At the ωB97X-D3(BJ) level, gaseous YCl2(NEt2) (name: dichloro(diethylamido)yttrium) shows an Y–Cl distance (center to ligand) of 2.477 angstrom, a distance between the yttrium and nitrogen atoms of 2.107 angstrom, a θ(Cl–Y–Cl) of 126 deg and a chlorine–yttrium–nitrogen angle of 117 deg.